{"formula": "amorphous InGaZnO4 (cooled at 3 K/ps)", "case": "O atom (neighbours Ga at 1.94 Å (which has 5 O), Zn at 2.01 Å (4 O), In at 2.06 Å (4 O); 2.79 Å from the defect) at an O vacancy (charge 0; the missing O was bonded to 1 Ga and 2 Zn; nearest metals Ga at 1.4 Å, Zn at 1.8 Å, Zn at 1.9 Å, Ga at 2.9 Å and Ga at 3.0 Å)", "xc": "LAK on r2SCAN geometries", "remark": "such values missed their lab check; a learned potential made the glass; the sign means little, as η is near 1", "electric quadrupole coupling constant C_Q of the O-17 nucleus [MHz]": 4.30, "EFG asymmetry parameter η": 0.95}
{"formula": "amorphous In-Ga-Zn oxide (In:Ga:Zn = 1:1:2)", "case": "O atom (bonded to 1 In, 1 Ga and 1 Zn; 2.53 Å from the defect) at an O vacancy (charge +2; the missing O was bonded to 1 In, 1 Ga and 2 Zn; nearest metals Zn at 2.4 Å, Zn at 2.4 Å, Ga at 2.6 Å, Zn at 3.3 Å and Ga at 3.4 Å)", "xc": "LAK on r2SCAN geometries", "remark": "such values missed their lab check; a learned potential made the glass; includes a lasting rearrangement of the glass", "electric quadrupole coupling constant C_Q of the O-17 nucleus [MHz]": 4.83}
{"formula": "amorphous In-Ga-Zn oxide (In:Ga:Zn = 3:2:1)", "case": "O atom (bonded to 2 In, 1 Ga and 1 Zn; to 1 In, 1 Ga and 1 Zn without the defect; 3.93 Å from the defect) at an O vacancy holding one H (charge -1; as H on metal; the missing O was bonded to 2 In and 2 Ga; nearest metals In at 2.0 Å, In at 2.3 Å, Ga at 2.3 Å, Ga at 2.3 Å and In at 2.9 Å)", "xc": "HSE06 on r2SCAN geometries", "remark": "such values missed their lab check; a learned potential made the glass; it may ionize in a larger cell; metals trap two of the electrons, and in HSE06 such forms are almost never as stable as charge +1; the sign means little, as η is near 1", "electric quadrupole coupling constant C_Q of the O-17 nucleus [MHz]": 2.34}
{"formula": "amorphous In-Ga-Zn oxide (In:Ga:Zn = 1:4:1)", "case": "O atom (bonded to 2 In and 1 Ga; 2.98 Å from the defect) at interstitial H (charge -1; as H on metal; nearest metals Ga at 1.6 Å, Ga at 2.9 Å, Ga at 3.1 Å, In at 3.2 Å and In at 3.2 Å)", "xc": "r²SCAN", "remark": "such values missed their lab check; a learned potential made the glass; usually not the lowest form at this charge; includes a lasting rearrangement of the glass", "electric quadrupole coupling constant C_Q of the O-17 nucleus [MHz]": -4.15, "EFG asymmetry parameter η": 0.86}
{"formula": "amorphous In-Ga-Zn oxide (In:Ga:Zn = 2:2:1)", "case": "O atom (bonded to 1 In, 1 Ga and 2 Zn; 3.01 Å from the defect) at interstitial H (charge -1; as H on metal; nearest metals Zn at 1.6 Å, In at 2.3 Å, In at 2.6 Å, Ga at 3.4 Å and In at 3.6 Å)", "xc": "r²SCAN", "remark": "such values missed their lab check; a learned potential made the glass; usually not the lowest form at this charge", "electric quadrupole coupling constant C_Q of the O-17 nucleus [MHz]": 2.30, "EFG asymmetry parameter η": 0.69}